First-principles data

Within transition-state theory on rev-vdW-DF2//r²SCAN+rVV10 (no better than guessing on published processes), the initial uptake of Mo(C6H6)2 after the inhibitor aniline (100 Pa; a full layer wherever it stays) on bare W(110) vs. amorphous Si3N4 (4.3 nm⁻² NH2, 4.3 nm⁻² NH) (precursor at 10 Pa) (remark: this method missed its lab check on sticking probabilities; first steps on ideal surfaces, not a film's selectivity; one patch of a glass that a learned potential made; the limits are for a further step that takes 1 s or no time; the slab has a lower form; this approach missed its lab check on selectivity; uptake on Si3N4 may be too low; uptake on W(110) is rough) is found to have a lower bound on log10(r_uptake on W(110) / r_uptake on Si3N4) at 150 °C of 9.2, a lower bound on log10(r_uptake on W(110) / r_uptake on Si3N4) at 250 °C of 7.5, a lower bound on log10(r_uptake on W(110) / r_uptake on Si3N4) at 350 °C of 6.4, an upper bound of log_10(r_W(110)/r_Si3N4), r = uptake rate, at 150 °C of 12.8, an upper bound of log_10(r_W(110)/r_Si3N4), r = uptake rate, at 250 °C of 10.3 and an upper bound of log_10(r_W(110)/r_Si3N4), r = uptake rate, at 350 °C of 8.6.